[RPBE//rev-vdW-DF2] BH3(ads) on Cu(111) (remark: the same calculation in rev-vdW-DF2 missed its lab check): surface binding energy of the adsorbate, E_b (negative if bound) = -0.85 eV